DFT results

Crystal & Space group & System & Theory & Remark & Result \\
\hline
amorphous oxide of Ga and Zn in the atomic ratio 2:1 & - & O atom (neighbours Ga at 1.84 Å (which has 4 O), Ga at 1.85 Å (4 O), Ga at 2.00 Å (5 O)), melt-quench model no. 8, without defects, 1 eV smearing, energy calibration from the experimental ZnO peak position & LAK with a full core hole on r²SCAN geometries & not checked against measurements; a learned potential made the glass & O K-edge σ$_{abs}$ at peak 1 of 3 1.20 Mb; X-ray absorption cross-section σ at the 2nd of 3 O K-edge peaks 0.89 Mb; maximum cross-section of the 3rd of 3 peaks in the O K-edge absorption spectrum 0.42 Mb \\
bare Rh(111) substrate & - & ordered monolayer of the thiol C12H10S (R-SH → RS* + ½ H2, R = biphenyl-4-yl), surface density 4.02 molecules per nm², 2 in each cell & rev-vdW-DF2 & this kind of calculation missed its lab check; such tilts were far too large & avg. tail tilt vs. surface normal 35 degrees \\
[Co(C$_6$H$_5$N$_3$)(OH)(H$_2$O)$_4$]²⁺ dissolved in water & - & octahedral, singlet, ligand bound by 1 ring N, protonated at ring N; ligand, in any protonation state: benzotriazole & ωB97M-V/SMD//B3LYP-D4 with no outer waters & - & WBI(Co–N_ring) 0.43; WBI of the Co–O(hydroxide) bond 0.61; Co–O$_w$ Wiberg bond index (min) 0.24; maximum cobalt–water bond order (Wiberg) 0.34 \\
the reaction Si2H6* + Cl* → SiH3SiH2* + HCl* on Si-terminated TaSi2(10-12) precovered with 9.2 Cl per nm² & - & 1.53 nm² cell & harmonic transition-state theory on r²SCAN+rVV10//rev-vdW-DF2 & the same calculation in rev-vdW-DF2 missed its lab check on clean surfaces' barriers; the surface itself rearranges; the layer rearranges into a lower form than its reference; it may split as it lands; the layer rearranges into a higher form than its reference, and a lower one may exist; an adsorbed state may be short-lived; the layer has a lower arrangement that the search missed; the barrier may be too high, as the path starts above the reactants' lowest state; may include a further rebuilding of the surface; the layer is metastable & log10 of the site-normalized forward rate constant in s⁻¹ at unit coverages, 200 °C -19.8; log10 of the site-normalized forward rate constant in s⁻¹ at unit coverages, 300 °C -14.3; log10 of the site-normalized forward rate constant in s⁻¹ at unit coverages, 400 °C -10.5 \\
an O vacancy holding one H in amorphous In-Ga-Sn oxide (In:Ga:Sn = 1:1:1) & - & - & HISS & a learned potential made the glass; not checked against measurements; in r2SCAN it would probably ionise first at some sites & σ of the lowest single-hop energy barrier over sites, metal-bound H → hydroxyl, charge +1 0.59 eV \\
a regular Al-Sn bond near the interface of amorphous Al2O3 on SnO(001) & - & 0.7 Å into the SnO from interface 1, total charge +1, reaction: Al-H-Sn → Al-Sn + H on a nearby anion & HISS & one path at one site in one model; not checked against measurements & forward energy barrier 0.65 eV; barrier height for the reverse reaction 1.80 eV; ΔE = E$_{final}$ − E$_{initial}$ -1.14 eV \\
hexagonal niobium(III) nitride (NbN) & P$\bar{6}$m2, hexagonal & Ge in solid solution, chemical-potential range limited by precipitation of the pure elements or by vacancies forming spontaneously, without other compounds as competing phases & DFT (r2SCAN) & this method missed its lab check & Nb-rich equilibrium activation enthalpy of diffusion via V_Nb, with its most stable site as the zero of energy 6.76 eV; N-rich equilibrium activation enthalpy of diffusion via V_Nb, with its most stable site as the zero of energy 3.09 eV \\
a single Y adatom on bare β-Mo2N(001) & - & - & transition-state theory on rev-vdW-DF2 & the same calculation in r2SCAN+rVV10 missed its lab check on barriers & jump rate per path along the easiest diffusion direction at 25 °C 68 s⁻¹; jump rate per path along the easiest diffusion direction at 100 °C 8100 s⁻¹; jump rate per path along the easiest diffusion direction at 250 °C 1.9e+06 s⁻¹; jump rate per path along the easiest diffusion direction at 400 °C 3.8e+07 s⁻¹ \\
orthorhombic Hf$_{0.5}$Zr$_{0.5}$O$_2$ thin film between (111)-oriented TiN electrodes, with 5.6 additional oxygen atoms per square nanometer & - & O vacancy (3.9 Å into the orthorhombic Hf0.5Zr0.5O2 from the electrode's outer plane that the polarization points towards; nearest its centre are Hf at 1.9 Å, Zr at 2.0 Å and Hf at 2.1 Å) in a stack & PBEsol on r²SCAN geometries & atoms' shifts narrowly missed their lab check; one small model of the interface; the oxide has a head-to-head domain wall & defect-induced chemical shift of the oxygen 1s binding energy (initial state, one atom, 3rd highest value among 3 environments at 2.6 Å from the defect centre) 0.03 eV; defect-induced O 1s core-level binding energy shift (initial-state approximation, single atom at 2.6 Å from the defect centre, 2nd highest in value of 3 groups there) 0.11 eV; defect-induced O 1s core-level binding energy shift (initial-state approximation, single atom at 2.6 Å from the defect centre, highest-valued of 3 groups there) 0.18 eV; initial-state Zr 3d BE with the defect minus that without it, for one atom 2.9 Å from the defect center -0.18 eV; initial-state O 1s BE with the defect minus that without it, for one atom 3.0 Å from the defect center -0.01 eV; initial-state O 1s BE with the defect minus that without it, for one atom 3.1 Å from the defect center 0.04 eV \\
Nb5B6 & Cmmm & with the a axis shorter than b & DFT (r2SCAN) & not checked against measurements & combined area of the spin-up and spin-down Fermi surfaces 24.3 Å⁻²; mean Fermi velocity v$_F$ 6.56 ×10⁵ m/s; N(E$_F$) 0.269 states/(eV atom) \\
amorphous oxide of In and Zn in the atomic ratio 1:3 & - & In atom (bonded to 6 O; 3.05 Å from the defect) at interstitial H (charge -1; as a hydroxyl; nearest metals In at 2.4 Å, In at 2.5 Å, Zn at 2.6 Å, Zn at 2.8 Å and In at 3.0 Å) & DFT (r2SCAN) & not checked against measurements; a learned potential made the glass; it may ionize in a larger cell; metals trap two of the electrons, and in HSE06 such forms are almost never as stable as charge +1; without the cell's charged background, about 0.2 eV higher per unit of positive charge; with the core hole its sign may differ & initial-state In 1s core-level binding energy shift relative to the In average in the defect-free film -0.73 eV; In 1s BE shift (initial state only, same atom, defective minus pristine) -0.03 eV \\
amorphous Ga-Zn oxide (Ga:Zn = 1:5) & - & O atom (bonded to 3 Zn; to 4 Zn without the defect; 3.25 Å from the defect) at interstitial H (charge +1; as a hydroxyl; nearest metals Zn at 2.4 Å, Ga at 2.5 Å, Zn at 2.6 Å, Zn at 2.6 Å and Zn at 2.8 Å) & LAK on r²SCAN geometries & such values missed their lab check; a learned potential made the glass; includes a lasting rearrangement of the glass & ¹⁷O C_Q 3.81 MHz \\
cubic titanium(III) nitride (TiN) & Fm$\bar{3}$m, cubic & shear plane (111), shear direction [11$\bar{2}$], remaining stresses zero & DFT (r2SCAN) & this method missed its lab check; in r2SCAN an instability sets in before the peak & ideal shear strength (ISS) taken as the first peak in true stress 50.4 GPa; theoretical shear strength normalised by the shear modulus 0.226 \\
beta-Ga2O3 & C2/m & Al on Ga's site next to Zn on Ga's site, charge +1, spin 1, on the Ga site with 4 O at a mean 1.84 Å and the Ga site with 6 O at a mean 2.00 Å, about C1 symmetry, nucleus: O with 1 Ga at 1.92 Å, 1 Al at 1.97 Å and 1 Zn at 2.02 Å, with the most spin & hybrid DFT (HSE06) & - & ¹⁷O principal hyperfine coupling constant (smallest in magnitude) 22.9 MHz; ¹⁷O principal hyperfine coupling constant (middle by magnitude) 23.5 MHz; principal component of A(¹⁷O) with the largest absolute value -145 MHz; core-polarization contribution to the ¹⁷O isotropic hyperfine coupling constant 48.2 MHz \\
gas-phase ligand exchange SnCl2 + Al(N(CH3)2)3 → Sn(N(CH3)2)Cl + Al(N(CH3)2)2Cl & - & - & PBE0-D3(BJ)//ωB97X-D3(BJ) & not checked against measurements & reaction enthalpy ΔH$_r$ (298 K) -10.8 kJ/mol \\
CH$_3$NC(CH$_3$)NCH$_2$/Ni$_2$Al$_3$(10$\bar{1}$1) (Al-terminated) & - & - & rev-vdW-DF2 & this method missed its lab check on binding energies & adsorption Gibbs free energy ΔG$_{ads}$(T, p) at T = 200 °C and p = 10 Pa, harmonic approximation -2.53 eV; adsorption Gibbs free energy ΔG$_{ads}$(T, p) at T = 300 °C and p = 10 Pa, harmonic approximation -2.22 eV; adsorption Gibbs free energy ΔG$_{ads}$(T, p) at T = 400 °C and p = 10 Pa, harmonic approximation -1.91 eV \\